DFT results

r²SCAN predicts that Na2TiTeO6 (R-3) has a V/N of 11 A^3/atom. B1WC gives trigonal AgPt2S3 (P-3m1) a V/N of 18 A^3/atom. HSE predicts that triclinic Be4BiP6SbSn4 (P1) has a V/N of 22 A^3/atom. r²SCAN predicts that monoclinic CuSTeY (P21/c) has a V/N of 22 A^3/atom. GGA-PBEsol gives rhombohedral CaPSY (R3m) a V/N of 22 A^3/atom. GGA-PBEsol gives tetragonal GaPt4Sn (P4/mmm) a V/N of 18 A^3/atom. r²SCAN predicts that monoclinic In6Pt7RhSc2 (Pm) has a V/N of 18 A^3/atom. optB88-vdW predicts that ilmenite-type GeO3Zn (R-3) has a V/N of 10 A^3/atom.